Calculated properties

formula & space group & functional & remark & ΔHf [eV per atom] \\
\hline
Cu₃SbTe₄ & #12 & DFT-PBEsol & - & 0.02 \\
Sc₃Au₂Zn₂In₂ & #8 & r²SCAN+SOC & - & -0.62 \\
strontium thioaluminate & #97 & MS2 & doubtful: it includes the strain energy of another functional's geometry & -1.63 \\
V₄Fe₂NiPtSn₄ & #82 & DFT (LDA) & doubtful: it includes the strain energy of another functional's geometry & -0.13 \\